Calculated properties

Formula  Space group  System  Functional  Remark  Result
CoF2(110) facet  -  reaction Co* + 2 F* + Al(CH3)3(g) → Co vacancy + CoF(CH3)(g) + AlF(CH3)2(g) at a top Co atom (originally bonded to 5 F), 1.25 nm² cell  rev-vdW-DF2//r2SCAN+rVV10  r2SCAN+rVV10 missed its lab check on which materials etch; its electronic state is in doubt  overall reaction energy per atom removed 2.56 eV
ruthenium  P63/mmc  Ti-P complex formed by replacing two Ru atoms with one Ti and one P, 96-site supercell  r2SCAN  this method missed its lab check on indium's pairs in Cu and Ag; the interaction reaches far, so further shells and periodic images may matter  binding energy of the lowest-energy configuration found (positive = attractive) 0.224 eV
bilayer of α-In2Se3-type In2S3 (fourfold side down) on α-In2Se3-type In2S3 (fourfold side up) in AcBbA AbBcA stacking  -  at -2% biaxial strain, sites lettered from the bottom, anions in capitals  r2SCAN+rVV10  not checked against measurements; a layer's own planes slip at some shifts, so it may keep its form only by symmetry  energy referenced to the AcBbA BcCaB stacking sequence 79.62 meV per unit cell; spacing of the atomic planes bounding the van der Waals gap 3.761 Å
(0001)-oriented α-Al2O3 with a hydroxylated surface (15.3 bridging OH sites/nm²)  -  band of the antisymmetric C-H stretch of CH2 bonded to C and Si (mixed with the antisymmetric C-H stretch of CH3 bonded to C; one mode per cell) at the reacting site after the step O-H* + Si(nPr)Cl3 → O-Si(nPr)Cl2* + HCl, 1.4 nm² cell  rev-vdW-DF2  not checked against measurements; the product may have lower forms  IR intensity per cell with the field normal to the surface 0.2 km/mol